According to PBEsol, randomly placed Al vacancies in Al6Re in Cmcm (6.1 per 100 lattice sites, or 7% of the Al sites) (remark: the perfect host distorts too; many defects may have changed form on relaxing; not fully relaxed) has a shortest distance from Re to the nearest Re of 4.31 Å, a shortest distance from Re to the nearest Al of 2.46 Å and a shortest distance from Al to the nearest Al of 2.47 Å.